{"formula": "hydroxylated m-HfO2(-111) with 2.3 terminal and 2.3 bridging OH groups per nm²", "case": "gain peak (mostly the umbrella of CH3 bonded to Al) in the infrared difference spectrum (after less before, reacting groups only, field normal to the surface, 20 cm-1 line width) of the step O-H* + AlMe3 → O-AlMe2* + CH4, lateral cell size 1.3 nm²", "xc": "r2SCAN+rVV10", "remark": "not checked against measurements; the product may have lower forms", "IR intensity increase ΔI per cell, as one line of the same peak height [km/mol]": 17}
{"formula": "gallium nitride", "case": "Mn_Ga–Vac_N center, charge 0, spin 5/2, about Cs symmetry, nucleus: Ga with 4 N at 1.92 to 1.96 Å, 3.29 Å from the atom with the most spin, mean of 2 alike", "xc": "DD-PBE0 on HSE06 geometries", "remark": "the isotropic part lacks core polarization", "A_iso(⁶⁹Ga) [MHz]": 10.4, "⁶⁹Ga anisotropic hyperfine parameter b (A∥ = a + 2b) [MHz]": 0.66}
{"formula": "β-Si3N4(0001) with 6.0 NH2 and 6.0 NH per nm²", "case": "band of the Si-N stretch of NH2 bonded to Si (one mode per cell) at the reacting site before the step N-Hf(NH2)(NMe2)2* + NH3 → N-Hf(NH2)2(NMe2)* + HNMe2 (earlier: Hf(NMe2)4 binds at N-H and loses NMe2 as HNMe2, then NH3 replaces the grafted group's NMe2 with NH2, releasing HNMe2), 1.5 nm² cell", "xc": "r2SCAN+rVV10", "⟨d⟩ of the stretching bonds [Å]": 1.711, "Cartesian IFC between the bonded atoms in the bond direction [eV/Å²]": 21.5, "weight of the assigned motion in the band [%]": 79}
{"formula": "bare α-quartz SiO2(0001), closed by siloxane bridges", "case": "band of the symmetric Si-C stretch of CH3 bonded to Si (mixed with the motion of the slab's own bonds; one mode per cell) at the reacting site after the step SiMe3(NMe2) → SiMe3* + NMe2*, 1.4 nm² cell", "xc": "PBEsol", "remark": "the product may have lower forms", "⟨d⟩ of the stretching bonds [Å]": 1.864}
{"formula": "NiSi(010) (clean surface, Pnma indexing, b = shortest axis)", "case": "O atom (bonded to C; O-C 1.14 Å; one of 3 alike) of intact adsorbed dicobalt hexacarbonyl tert-butylacetylene, adsorbed at an areal density of 0.44/nm²", "xc": "r2SCAN ΔSCF on r2SCAN+rVV10 geometries", "remark": "not checked against measurements; the thin slab distorts; the surface is metastable, as it has a lower form; partly dissociated, with a bond stretched by over 18%; a bond of the surface opens", "initial-state part of the O 1s shift (relative to O bonded to C in gaseous CCTBA, after adding the adsorbate-free surface's work function) [eV]": -0.18}
{"formula": "hydroxylated α-Al2O3(0001) (15.3 bridging OH/nm²)", "case": "C atom (in C7H11NZr; bonded to H, 2 C and Zr; one of 5 alike) of the adsorbed product of the step O-H* + O-Zr(C5H5)(NMe2)2* → (O)2Zr(C5H5)(NMe2)* + HNMe2 (earlier: ZrCp(NMe2)3 binds at O-H and loses NMe2 as HNMe2), adsorbed at an areal density of 0.73/nm²", "xc": "PBEsol ΔSCF on r2SCAN+rVV10 geometries", "remark": "its lab check passed, but had no case like this; the product may have lower forms", "BE(C 1s) relative to E_vac of the surface prior to adsorption (single-line experimental calibration) [eV]": 288.52}
{"formula": "CoSi2", "sg": "Fm-3m", "case": "added In atom, having taken the site of one Si, which it pushed off", "xc": "PBEsol", "remark": "not checked against measurements; a lower pair with a displaced host atom isn't counted", "relative formation energy of In (most stable site = 0) under extreme Co-rich conditions, at which a native defect forms at no energy cost [eV]": 1.34, "relative formation energy of In (most stable site = 0) under extreme Si-rich conditions, at which a native defect forms at no energy cost [eV]": 0.91, "relative formation energy of In (most stable site = 0) at chemical potentials midway between the two limits [eV]": 1.12}
{"formula": "monoclinic zirconia", "sg": "#14", "case": "F_O–N_O center, net charge +1, electron spin 1/2, host O sites with 3 bonds to Zr averaging 2.09 Å and 3 averaging 2.09 Å, symmetry close to C1", "xc": "PBEsol on HSE06 geometries", "remark": "this charge is never the stable one", "total spin population on the F atoms [electrons]": 0.00, "total spin population on the N atoms [electrons]": 0.77, "total spin population on the O atoms [electrons]": 0.23, "total spin population on the Zr atoms [electrons]": 0.00}
{"formula": "Pt_3 cluster on monolayer MoTe2", "case": "best structure from the search, no reaction with the substrate", "xc": "PBEsol", "remark": "the same calculation in r2SCAN+rVV10 missed its lab check", "−E_form per atom of the adsorbed cluster, relative to isolated adatoms (positive = stable) [eV]": 0.31, "reaction energy for cluster(N) → cluster(N−1) + isolated adatom, all adsorbed [eV]": 0.92, "formation energy per atom relative to the bulk metal [eV]": 2.11}
{"formula": "zirconium adatom on ruthenium (10-10)", "xc": "transition-state theory on RPBE with PBEsol's prefactor", "remark": "the same calculation in r2SCAN+rVV10 missed its lab check on barriers; the program warned about an electronic state; the slab's magnetism may be an artefact", "hopping rate per path in the second easiest direction at 25 °C [s⁻¹]": 5.8e-07, "hopping rate per path in the second easiest direction at 100 °C [s⁻¹]": 0.0026, "hopping rate per path in the second easiest direction at 250 °C [s⁻¹]": 37, "hopping rate per path in the second easiest direction at 400 °C [s⁻¹]": 7400}
{"formula": "silicon", "case": "Zn_Si–Ni_i center, -1 charge state, S = 1/2, symmetry close to Cs", "xc": "DD-PBE0 on HSE06 geometries", "total spin population on the Ni atoms [electrons]": 0.23, "total spin population on the Si atoms [electrons]": 0.68, "total spin population on the Zn atoms [electrons]": 0.09}
{"formula": "nickel adatom on tungsten (211)", "xc": "transition-state theory on RPBE with PBEsol's prefactor", "remark": "the same calculation in r2SCAN+rVV10 missed its lab check on barriers", "site-to-site jump frequency per path along the easiest direction at 25 °C [s⁻¹]": 150000, "site-to-site jump frequency per path along the easiest direction at 100 °C [s⁻¹]": 4.4e+06, "site-to-site jump frequency per path along the easiest direction at 250 °C [s⁻¹]": 2.1e+08, "site-to-site jump frequency per path along the easiest direction at 400 °C [s⁻¹]": 1.8e+09}
{"formula": "amorphous In-Zn oxide (In:Zn = 1:2)", "case": "In atom (bonded to 6 O; 3.50 Å from the defect) at an O vacancy holding two H (charge 0; as two H on metals; the missing O was bonded to 1 In and 3 Zn; nearest metals Zn at 1.8 Å, In at 1.8 Å, Zn at 2.2 Å, Zn at 2.7 Å and In at 3.2 Å)", "xc": "LAK on r2SCAN geometries", "remark": "such values missed their lab check, which had only other elements; a learned potential made the glass; the sign means little, as η is near 1", "¹¹⁵In nuclear quadrupole coupling constant (C_Q) [MHz]": -105}
{"formula": "the reaction N2H4* → NH2NH* + H* on Mo(321) precovered with 6.3 Br per nm²", "case": "1.11 nm² cell", "xc": "harmonic transition-state theory on rev-vdW-DF2", "remark": "this method missed its lab check on clean surfaces' barriers; the barrier may be too high, as the path starts above the reactants' lowest state; any barrier to entering the layer is left out", "log₁₀ of the reaction probability per gas-surface collision at 300 °C, without blocking by the layer": 0.0}
{"formula": "wurtzite AlN", "sg": "P63mc", "case": "Mg on Al's site next to Y on Al's site, charge 0, spin 1/2, about Cs symmetry, nucleus: N with 3 Al at 1.84 to 1.86 Å and 1 Mg at 1.98 Å, 3.09 Å from the atom with the most spin, mean of 2 alike", "xc": "HSE06", "p-orbital spin population in the atom's PAW sphere [electrons]": 0.021}
{"formula": "uncovered (111) face of rhodium", "case": "F atom (bonded to C; F-C 1.35 Å; one of 4 alike) of intact adsorbed hexafluorobutadiene, adsorbed at an areal density of 1.01/nm²", "xc": "r2SCAN ΔSCF on r2SCAN+rVV10 geometries", "remark": "not checked against measurements", "ΔE_B(F 1s) + Φ(adsorbate-free surface), relative to gaseous C4F6 F bonded to C at 1.31 Å [eV]": -4.27, "initial-state part of the F 1s shift (relative to F bonded to C in gaseous C4F6, F-C 1.31 Å, after adding the adsorbate-free surface's work function) [eV]": -1.49, "final-state (screening) part of the F 1s shift (relative to F bonded to C in gaseous C4F6, F-C 1.31 Å, after adding the adsorbate-free surface's work function) [eV]": -2.78}